Calculated properties

According to r2SCAN+SOC, a neutral Ag-on-Ga antisite in Ba4Ag2Ga (R-3m) (28-atom cell, from the pure elements) has a defect formation energy of 0.4 eV.